compound	case	method	remark	result
cyclo[C(CHCH2)CHCH(O)CHCHCH]* on Mo(111)	-	RPBE//rev-vdW-DF2	the same calculation in rev-vdW-DF2 missed its lab check	formation energy (gas-phase references: CH4, H2O, H2) 8.97 eV
CH3CHCH on the (10-11) surface of ruthenium	-	r²SCAN+rVV10//rev-vdW-DF2	the same calculation in rev-vdW-DF2 missed its lab check	ΔEf [CH4(g)/H2(g) reference] 1.65 eV
tailed-C7 adsorbed on Rh(211)	tailed-C7: a ring of six bare carbon atoms with a seventh on it	RPBE//rev-vdW-DF2	the same calculation in rev-vdW-DF2 missed its lab check	ΔEf [CH4(g)/H2(g) reference] 13.91 eV
N_O in a-InGaZnO4 (cooling rate 270 K/ps)	in place of an O atom that was bonded to Ga at 1.83 and 1.99 Å and In at 2.21 and 2.45 Å, Fermi level at the bottom of the conduction band, with 1/2 N2 and 1/2 O2 as references	DD-PBE0	a learned potential made the glass; not checked against measurements, and a related check on crystals missed; one site in one model; may include the glass's own relaxation	formation energy of the defect in the +1 charge state 6.29 eV; formation energy of the defect in the -1 charge state 3.32 eV